DFT results

polar orthorhombic hafnium(IV) oxide (space group Pca2₁, no. 29), point defect V_O, charge +1, spin 1/2, on the O site with 3 Hf at a mean 2.10 Å, about C1 symmetry, nucleus: O with 4 Hf at 2.09 to 2.34 Å, 4.49 Å from the atom with the most spin / r2SCAN on HSE06 geometries (remark: the electron may be partly the host's own; in a test radical the isotropic part was over 25% off the all-electron value) / isotropic part of the ¹⁷O hyperfine tensor -15.7 MHz / oxygen-17 anisotropic hyperfine constant b, defined by A∥ = a + 2b -4.42 MHz
trimethylsilyl-passivated SiO₂ (101) surface (α-cristobalite model) with 2.4 ≡Si-O-SiMe3 and 2.4 OH per nm², etch step (*O)Si(CH3)3 + HF(g) + HF(g) → *OH + HF(g) + SiF(CH3)3(g) (HF breaking the last Si-O back bond, with a second HF as the proton's relay), 1.63 nm² surface cell / HSE06-D3(BJ)//r2SCAN+rVV10 (remark: r2SCAN+rVV10 missed its lab check on barriers; a higher saddle may lie on the way) / activation barrier relative to the adsorbed state 1.58 eV / transition-state energy relative to the separated reactants 0.36 eV / reverse barrier height referenced to the adsorbed products 1.49 eV
titanium aluminium carbide 312 MAX phase / DFT-r2SCAN (remark: not checked against measurements) / combined area of the spin-up and spin-down Fermi surfaces 15.2 Å⁻² / mean Fermi velocity vF 4.49 ×10⁵ m/s / DOS at EF 0.293 states/(eV atom)
splitting of CoH(PF₃)₄* into CoH(PF₃)₃* + PF₃* on the mixed cobalt/silicon-terminated CoSi(100) surface / rev-vdW-DF2 (remark: this method puts whole depositions too far uphill) / ΔEr (each adsorbed species calculated separately) -2.57 eV
O diffusion along the Σ5 (310)[001] symmetric tilt grain boundary in bcc Mo / RPBE (remark: the same calculation in r2SCAN missed its lab check; the saddle lies below the minimum in this method, so it's no true barrier) / activation energy difference relative to bulk diffusion, along the easiest direction 0.82 eV / activation energy in the easiest direction minus the bulk value, plus the segregation energy -1.24 eV
breaking of the Al-O bond in a cluster model of Al₂O₃, Al(OH)F(H₂O)-OAl(OH)₂(H₂O), by HF with H₃O⁺ participation in the aqueous phase, extra explicit H2O: 3, etchant: 1 mol/L, preassociated, pathway: metal binds incoming ligand first / ωB97M-V/C-PCM//B3LYP-D4 (remark: this method missed its lab check; includes the metal's uptake of water; the metal may hold too few waters; forms with a further bridge, which can be much lower, were left out) / ΔGRC relative to isolated reactants (T = 25 °C) -101.1 kJ/mol / ΔG at 25 °C from the separated reactants to the first transition state (Al–F bond formation with hydrogen transfer) -52.1 kJ/mol / relative Gibbs energy ΔG of the intermediate (bond uncleaved, incoming non-water group bound to the metal, 25 °C, separated reactants as zero) -112.1 kJ/mol / free energy of the second transition state (Al–O bond breaking) relative to the isolated reactants at 25 °C -51.3 kJ/mol / ΔG of the product complex vs. separated reactants (25 °C) -83.1 kJ/mol
bare NiAl(110), reaction Hf(NMe2)4 → C8H23HfN4* + H* (by C-H scission; Hf(NMe2)4 = tetrakis(dimethylamido)hafnium) at a full inhibitor layer of aniline (bound by aniline → C6H6N* + ½ H2; 4.3 per nm²), less one molecule per cell,, 0.92 nm² cell / optB88-vdW//r2SCAN+rVV10 (remark: not checked against measurements; crowded by its periodic images) / activation energy from the adsorbed state 1.52 eV
wurtzite gallium mononitride, Hᵢ-Zn_Ga pair, charge 0, C3v symmetry, atom: the defect's H, with 1 N and 1 Zn as neighbours / DFT-r2SCAN / highest local vibrational mode (LVM) frequency with only this atom allowed to move 3411 cm^-1 / single-atom vibrational frequency along the axis of intermediate stiffness with all other atoms frozen 650 cm^-1 / Einstein wavenumber along the softest principal axis (all other atoms fixed) 649 cm^-1